Calculated properties

vitreous Y₂Si₂O₇, one Ne atom, at one cell's bottleneck, in a ring of 2 Y, 2 Si and 4 O atoms, centred 1.53 Å from the nearest atom of the undisturbed glass, closest contact Ne to O 2.32 Å by PBE0-D3(BJ) on r²SCAN+rVV10 geometries (remark: not checked against measurements; a learned potential made the glass; bonds of the glass change) -> barrier to permeation (highest point of the easiest path through the glass, relative to the free gas) 2.24 eV, barrier to diffusion (highest point of the easiest path through the glass, relative to the lowest site) 2.18 eV
Si(100)-(2×1) surface made up of H–Si–Si–NH₂ dimers with all NH₂ groups on one side of the row, band of the N-H stretch of weakly hydrogen-bonded NH bonded to two Si (one mode per cell) at the reacting site after the step N-H* + SiMe3(NMe2) → N-SiMe3* + HNMe2, computational cell 1.2 nm² in area by r²SCAN+rVV10 (remark: not checked against measurements; the product may have lower forms) -> infrared intensity (per cell, field normal to the surface) 0.2 km/mol